DFT results

crystal  symmetry  system  method  calculated band gap [eV]
FeNiB2  P21/m  -0.8% uniaxial strain along [001]  GGA-PBEsol  0.0
IrRu5  P-6m2, no. 187  +2.4% uniaxial strain along [1-100]  DFT-LDA  0.0
ZnPbSSe  P3m1  -  HSE06@PBE  1.4
Zr3Si3N8  P-6, no. 174  -  DFT-LDA  2.1
ordered Ba0.5Sr0.5ZrO3  P4/mmm, no. 123  -  SCAN  3.8
AlGa2PAs2  C2, no. 5  +0.75% biaxial strain in the (001) plane  WC  1.2
SnAgNaCdSe4  C2, no. 5  at 2 GPa  GGA-PBE  0.4
ordered NiGe0.5Si0.5  P21/m, no. 11  -2% biaxial strain in the (001) plane  r²SCAN  0.0